First-principles data

orthorhombic CaCu$_{2}$Ga$_{4}$Y(110) (Amm2) (8.9 Å film) was studied in vdW-DF3-opt1 (remark: doubtful: it includes the strain energy of another functional's geometry), where its surface energy per unit area equals 1.40 J/m2. monoclinic CaCs$_{2}$S$_{2}$Se$_{2}$Zn$_{2}$ (C2/m) was studied in vdW-DF-C09, where its atomic volume equals 26.3 Å3/atom. The $\mathrm{Pb_{Hf}}$ defect in tetragonal HfN$_{2}$Sc (P4/mmm) (1 in 8) was studied in HSE06, where its electronic density of states near the Fermi level (within about 0.4 eV) equals 0.152 states/eV per atom. The $\mathrm{Ca_{Ti}}$ defect in A15 AuTi$_{3}$ (1 in 24) was studied in MS1 (remark: doubtful: it includes the strain energy of another functional's geometry), where its substitution energy equals 2.77 eV. Within PBEsol, orthorhombic ordered Mg$_{0.5}$Zn$_{0.5}$O(010) (Pmc2$_{1}$) (16.8 Å film) is found to have a surface energy per unit area of 1.32 J/m2. monoclinic Nb$_{2}$O$_{6}$Sr (C2/m) was studied in r2SCAN, where its bulk modulus K equals 97 GPa. Within vdW-DF2, W substituting for Sr (site 1 of 2) in LiSr3Ru2O9 (P-3) (1 in 9) is found to have an electronic density of states near the Fermi level (within about 0.4 eV) of 0.521 states/eV per atom. trigonal As$_{2}$C$_{3}$Hf$_{8}$N$_{3}$ (P$\bar{3}$m1) was studied in PBEsol, where its ΔE$_{f}$ equals -1.37 eV/atom. Within PBEsol, the $\mathrm{V_{Sr}}^{0}$ defect (4-fold site) in orthorhombic AgPd$_{2}$Sr$_{5}$ (Fmmm) (32-atom cell, from the pure elements) (remark: doubtful: it relaxed to a cell whose proportions differ from the given one's by over 8%) is found to have an E$_{form}$ of 0.81 eV. Within HISS, tetragonal ordered Mg$_{0.4}$Cd$_{0.2}$Zn$_{0.4}$Se(100) (I$\bar{4}$m2) (6.2 Å film) is found to have an E$_{vac}$ − E$_{CBM}$ of 3.37 eV. Within HSE06, the $\mathrm{La_{Ba}}$ defect (9-fold site) in BaSi2-type BaGe$_{2}$ (1 in 16) (remark: doubtful: it includes the strain energy of another functional's geometry) is found to have a substitution energy of 0.31 eV. tetragonal Cu$_{2}$LuO$_{4}$ (I4$_{1}$/a) was studied in r2SCAN, where its theoretical band-gap energy equals 0.00 eV. Within LMBJ, the $\mathrm{Sb_{Mg}}$ defect in CaIrO3-type MgO$_{3}$Si (1 in 12) is found to have a net spin magnetisation per cell of 1 μ_B and a highest spin moment of any atom of 0.326 μ_B. Within r2SCAN+SOC, the $\mathrm{Sb_{Ge}}$ defect in hexagonal GeIrTi (P$\bar{6}$2c) (1 in 12) is found to have an electronic density of states near the Fermi level (within about 0.4 eV) of 0.365 states/eV per atom. monoclinic O$_{6}$Si$_{2}$V(001) (C2/c) (5.0 Å film) was studied in HSE12s (remark: doubtful: this k-mesh is coarse for a metal), where its E$_{vac}$ − E$_{CBM}$ equals 4.58 eV. Within HSE06, the $\mathrm{As_{Se}}$ defect in tetragonal MgSe$_{4}$SiTl$_{2}$ (I$\bar{4}$2m) (1 in 16) is found to have a theoretical widest DOS gap near the Fermi level E$_{F}$ of 0.870 eV and a theoretical occupied-unoccupied gap of 0.000 eV.